First-principles data

crystal  system  theory  mean strontium–ligand oxygen bond length [angstrom]  mean bond length from Sr to the ligand's OH [Å]  mean Sr–OH bond distance [angstrom]  average Sr–O<sub>w</sub> bond distance [angstrom]  total number of HBs donated to the outer solvating waters  number of hydrogen bonds donated to the solute by outer-shell water molecules
[Sr(H<sub>3</sub>SiO<sub>4</sub>)(OH)(H<sub>2</sub>O)<sub>5</sub>]⁰(aq)  square antiprismatic, singlet, ligand bound by 1 O and 1 OH, protonated at O ×2 and coordinated O; ligand, in any protonation state: silicate  B3LYP-D4/C-PCM with 12 explicit outer waters  2.554  2.811  2.619  2.663  9  8